Computed values

Crystal, Symmetry, Case, Functional, Remark, Result, experiment
Ge2SeS, -, 2D form, DFT (PBE), -, ionization energy 4.20 eV, -
CoNi2(0001) surface, P-3m1, thickness t = 18.0 Å, DFT (PBEsol), -, density of states within about 0.2 eV of the Fermi level 1.235 states/eV per atom; spin polarisation near the Fermi level -73.96 %; largest spin moment on one atom 1.756 μB, -
Sc6TiAlN8, Fm-3m, -, DFT (PBEsol), -, volume 10.6 Å³/atom, -
MoP2, C2/m, "(100) surface, 7.4 Å film", DFT (PBE), -, mean distance to the nearest neighbour 2.420 Å; distance between the film's outermost nuclei 5.631 Å; shortest distance between two atoms 2.283 Å, -
Ga4Al2P3N3, Pm, -, r2SCAN meta-GGA, doubtful: it includes the strain energy of another functional's geometry, energy of formation -0.54 eV/atom, -
Ir5Co3Al8, Amm2, -, DFT (PBE), -, density of states within about 0.4 eV of the Fermi level 0.297 states/eV per atom, -
MnP-type NiGe(0 1 0) surface, -, thickness t = 6.9 Å, DFT (PBEsol), -, density of states within about 0.4 eV of the Fermi level 0.502 states/eV per atom, -
CrFeB8, P2/m, "(110) surface, 9.9 Å film", MACE-MPA-0 (machine-learned potential), -, surface energy 2.06 J/m2, -
CoNi2Si6(0 0 1) surface, Immm, thickness t = 22.6 Å, AM05, doubtful: it includes the strain energy of another functional's geometry, surface energy 1.55 J/m2, -
Ga2TeSe, P3m1, -, PET-OMat-S+D3(BJ) (machine-learned potential), -, bulk modulus 29 GPa, -
PbSi2Ge2C5, R3m, -, PET-OMat-S (machine-learned potential), -, bulk modulus 152 GPa, -
AlBN2, P3m1, "neutral vacancy on the N sublattice (V_{N}) (next to 1 B), 36-atom cell, μi = μi(pure element)", PBE+D3(BJ), doubtful: it includes the strain energy of another functional's geometry, defect formation energy 4.85 eV, -
Nb3VN4, P-6m2, -, r2SCAN meta-GGA, -, lattice constant a 2.930 Å; lattice constant c 10.94 Å, -
LuTiN2, P4/mmm, "substitutional C on the N site (C_{N}) (next to 2 Lu and 4 Ti), 1-in-16 replacement", DFT (PBEsol), -, density of states within about 0.4 eV of the Fermi level 0.268 states/eV per atom, -
alpha-MoB, -, -, DFT-LDA, -, density of states within about 0.4 eV of the Fermi level 0.341 states/eV per atom, -
1T-PtSe2, -, "2D form, 1 ML", DFT-LDA, -, electron affinity 4.61 eV, -
beta-WP2(0 1 0) surface, -, thickness t = 5.5 Å, DFT (PBE), -, surface energy 1.36 J/m2, -
WMoC2, Pmm2, "substitutional B on the C site (B_{C}) (next to 2 Mo and 4 W), 1-in-16 replacement", DFT (PBEsol), -, density of states within about 0.4 eV of the Fermi level 0.241 states/eV per atom, -
Ge4SSeTe2, Pmm2, -, rev-vdW-DF2, doubtful: it includes the strain energy of another functional's geometry, energy of formation -0.21 eV/atom, -
YSc2N3, P2/m, "substitutional O on the N site (O_{N}) (site 4 of 4), 1-in-12 replacement", r2SCAN meta-GGA, -, substitution energy -3.01 eV, -
Mo3Se4, R-3m, "sheet, 1 layer", DFT-LDA, -, density of states within about 0.2 eV of the Fermi level 0.580 states/eV per atom, -
GaAl5P3As3, P3m1, "substitutional Zn on the Al site (Zn_{Al}) (site 3 of 5), 1-in-20 replacement", HSE06+D3(BJ), -, theoretical widest gap near the Fermi level 1.659 eV; theoretical gap between filled and empty levels 0.000 eV, -
K2RhF6, -, "thin (10-10)-oriented layer, thickness ≈ 10 Å, Rb substituted for the outermost K", AM05, -, net moment 0.11 μB/atom, -
NbSi2C3, P3m1, -, DFT (PBEsol), -, lattice constant a 3.152 Å; lattice constant c 8.057 Å, -
NbWC(11-20) surface, P3m1, thickness t = 6.2 Å, DFT-LDA, doubtful: it includes the strain energy of another functional's geometry, surface energy 3.93 J/m2, -
In3Al2P4Sb, Cm, -, DFT (PBEsol), -, hole mass (harmonic mean over directions) 0.321 m_e; shear modulus (Hill average) 33.56 GPa; Young's modulus (Hill average) 86.23 GPa; Poisson's ratio (Hill average) 0.285; Vickers hardness (empirical estimate) 5.068 GPa, -
L12 Fe3Pt(1 1 1) surface, -, thickness t = 4.2 Å, DFT (PBE), -, density of states within about 0.2 eV of the Fermi level 1.230 states/eV per atom; spin polarisation near the Fermi level -62.60 %; largest spin moment on one atom 2.827 μB, -
HfZr2TiS8, Amm2, "sheet, 2 layers", optB86b-vdW, doubtful, electron affinity 5.79 eV, -
WGeSi(1 1 0) surface, I4mm, thickness t = 9.3 Å, DFT (PBE), -, density of states at the Fermi level 0.616 states/eV per atom, -
AgCuAl2, R3m, -, DFT (PBE), -, lattice constant a 2.886 Å; lattice constant c 25.94 Å; density 6.001 g/cm³; mean distance to the nearest neighbour 2.661 Å; shortest distance between two atoms 2.548 Å, -
SnSiO4, Cmmm, "substitutional Ga on the Sn site (Ga_{Sn}), +2% (001) epitaxial strain ({001} in tetragonal indexing), dopant fraction 1/4", DFT (PBEsol), -, substitution energy 0.68 eV, -
zinc-blende GaAs, -, -, HSE06@PBE, -, theoretical smallest direct gap 1.234 eV, band gap 1.43 eV (zincblende)